beta-N4Si3, Sb substitutional on Si, charge 0, spin 1/2, about Cs symmetry, nucleus: N with 2 Si at 1.70 to 1.71 Å and 1 Sb at 1.99 Å, 1.99 Å from the atom with the most spin by PBEsol on HSE06 geometries (remark: this charge is never the stable one) → isotropic ¹⁴N hfcc 29.5 MHz, ¹⁴N dipolar HFCC A_dip (A∥ = A_iso + 2A_dip) 3.70 MHz, ¹⁴N quadrupole coupling constant e²qQ/h -2.48 MHz, spin density integrated over the atom's Voronoi cell 0.072 electrons